Computed values

short-circuited TiN(111)/wz-AlN(0001)/TiN(111) heterostructure with each electrode terminated by its Ti plane, 8 cation planes thick, rock-salt TiN strained to fit the film, abrupt single-domain model, with 1/3 N removed for each outermost cation at its top interface, polarized toward the top interface by LDA on r²SCAN+rVV10 geometries (remark: not checked against measurements; includes any change in the interface's reconstruction) -> energy change from the stoichiometric interface (relative to N2 at 0 K, uncorrected) 4.13 eV per N removed